1. B₂NP (No. 187), at 2 GPa: DFT (LDA) calculated energy gap 0.35 eV
2. WVCN (No. 10): PET-OMat-S (machine-learned potential) heat of formation -0.42 eV per atom